| Compound | System | Method | Remark | Zero-point energy [eV] |
|---|---|---|---|---|
| gaseous Ga(NH2)3⁻ | doublet, anion of: triamidogallium | ωB97X-D3(BJ) | the ion is at best metastable | 2.031 |